rhombohedral Rh2Pt3Cu2 in R3m, rhombohedral, at 16 GPa
functional: rMS-RPBEl
density of electronic states g(E) within roughly 0.2 eV on either side of the Fermi level: 1.132 states/eV per atom

orthorhombic MoFe3 in Cmcm, orthorhombic
functional: DFT (PBEsol)
density of electronic states g(E) within roughly 0.2 eV on either side of the Fermi level: 0.929 states/eV per atom
spin polarization near the Fermi level: -7.80 %
largest on-site spin moment: 2.319 μB

wurtz-stannite Ag2CdSiS4
functional: PET-OMAD-S (machine-learned potential)
ΔEf: -0.47 eV per atom

orthorhombic V2FeGa in Ama2, orthorhombic
functional: MACE-MPA-0 (machine-learned potential)
ΔEf: -0.19 eV per atom